BaRh2Sb2 (I4/mmm)
functional: rVV10
electronic DOS in a window of about ±0.2 eV centered on the Fermi energy: 0.859 states/eV per atom

PdSn₂ (No. 140)
functional: PBEsol
electronic DOS in a window of about ±0.2 eV centered on the Fermi energy: 0.418 states/eV per atom

AgTaSe₃ (No. 63), at the lattice parameters of AgTaS₃
functional: PBEsol
electronic DOS in a window of about ±0.2 eV centered on the Fermi energy: 0.130 states/eV per atom

Cu₄S₃O (No. 121), P = 2.5 GPa
functional: r2SCAN
electronic DOS in a window of about ±0.2 eV centered on the Fermi energy: 0.414 states/eV per atom

YTi₂Al₄ (No. 139)
functional: r2SCAN
electronic DOS in a window of about ±0.2 eV centered on the Fermi energy: 0.894 states/eV per atom

LaCu₂Au (No. 123), at the lattice parameters of LaPd₂Au
functional: r2SCAN+D3(BJ)-ATM+SOC
electronic DOS in a window of about ±0.2 eV centered on the Fermi energy: 0.603 states/eV per atom
average vF: 4.630 10⁵ m/s

ReRh₂ (No. 63)
functional: AM05
electronic DOS in a window of about ±0.2 eV centered on the Fermi energy: 0.625 states/eV per atom

LaAuSi (No. 186)
functional: HSE06
electronic DOS in a window of about ±0.2 eV centered on the Fermi energy: 0.336 states/eV per atom

CaScCu₂Si₂ (No. 164)
functional: PBEsol
electronic DOS in a window of about ±0.2 eV centered on the Fermi energy: 0.404 states/eV per atom
VRH shear modulus G: 56.53 GPa
Hill-averaged Young's modulus: 138.6 GPa
elastic constant C11: 209.2 GPa
elastic constant C12: 43.50 GPa
elastic constant C13: 48.55 GPa

Ta₂GeC (No. 194)
functional: OFR2
electronic DOS in a window of about ±0.2 eV centered on the Fermi energy: 0.302 states/eV per atom

CsCl-type RhAl
functional: SCAN
electronic DOS in a window of about ±0.2 eV centered on the Fermi energy: 0.235 states/eV per atom
average vF: 6.067 10⁵ m/s

Sc2AsS (R-3m)
functional: HSE06
electronic DOS in a window of about ±0.2 eV centered on the Fermi energy: 0.303 states/eV per atom
average vF: 7.537 10⁵ m/s

WRh (No. 123)
functional: r2SCAN+rVV10
electronic DOS in a window of about ±0.2 eV centered on the Fermi energy: 0.437 states/eV per atom
average vF: 8.002 10⁵ m/s
direction-averaged Drude plasma frequency: 7.290 eV
bare in-plane plasma frequency ωp,ab: 7.500 eV
Drude plasma energy ħω_p along the c axis: 6.851 eV
(ρλ)_avg over directions: 7.788 10⁻¹⁶ Ω m²

AuAg₂Zn (No. 123)
functional: revTPSS
electronic DOS in a window of about ±0.2 eV centered on the Fermi energy: 0.283 states/eV per atom
average vF: 11.34 10⁵ m/s

ScRhPt₂ (No. 123), +2% [100] uniaxial strain
functional: HSE06
electronic DOS in a window of about ±0.2 eV centered on the Fermi energy: 0.611 states/eV per atom
average vF: 5.527 10⁵ m/s
ΔE vs. the undeformed cell: 4.267 meV/atom
stress along the uniaxial loading direction (positive for tension): 4.506 GPa

V₂AgPd₅ (No. 139), at the lattice parameters of V₂NiPd₅
functional: LDA
electronic DOS in a window of about ±0.2 eV centered on the Fermi energy: 1.113 states/eV per atom
spin polarisation of the electronic states near the Fermi level: 94.19 %
largest atomic spin magnetic moment: 1.519 μB

TaGa2Al (I-4m2)
functional: HSE06
electronic DOS in a window of about ±0.2 eV centered on the Fermi energy: 0.091 states/eV per atom
VRH shear modulus G: 105.8 GPa
Hill-averaged Young's modulus: 255.2 GPa
elastic constant C11: 271.7 GPa
elastic constant C12: 112.6 GPa
elastic constant C13: 57.75 GPa

LiCo₂Si (No. 225)
functional: HISS
electronic DOS in a window of about ±0.2 eV centered on the Fermi energy: 0.220 states/eV per atom
average vF: 9.048 10⁵ m/s

GaBAsSb (No. 25)
functional: WC
electronic DOS in a window of about ±0.2 eV centered on the Fermi energy: 0.051 states/eV per atom

NbCoSi (No. 189)
functional: PBEsol
remark: doubtful: the average over energy may be far from the value at the Fermi level itself, and can even change the other way
electronic DOS in a window of about ±0.2 eV centered on the Fermi energy: 0.863 states/eV per atom

Ti₆O (No. 162)
functional: r2SCAN+rVV10
electronic DOS in a window of about ±0.2 eV centered on the Fermi energy: 0.673 states/eV per atom

EuAs₂O₄I (No. 123)
functional: LDA+U
electronic DOS in a window of about ±0.2 eV centered on the Fermi energy: 0.047 states/eV per atom
spin polarisation of the electronic states near the Fermi level: 1.56 %
largest atomic spin magnetic moment: 5.957 μB

Ta3W2Ru (P3m1)
functional: r2SCAN
electronic DOS in a window of about ±0.2 eV centered on the Fermi energy: 0.457 states/eV per atom
direction-averaged Drude plasma frequency: 5.294 eV
bare in-plane plasma frequency ωp,ab: 5.430 eV
Drude plasma energy ħω_p along the c axis: 5.010 eV
(ρλ)_avg over directions: 12.05 10⁻¹⁶ Ω m²
basal-plane ρλ: 11.67 10⁻¹⁶ Ω m²

BaGa₄Si₃ (No. 123), at the lattice parameters of BaGa₄Al₃
functional: HSE06
electronic DOS in a window of about ±0.2 eV centered on the Fermi energy: 0.283 states/eV per atom